Simulation summary

adatom of O on free-standing monolayer WS2 (2H) under 2% biaxial compression | rev-vdW-DF2 (remark: not checked against measurements) | binding energy of the free neutral atom to the sheet (positive if bound) 3.47 eV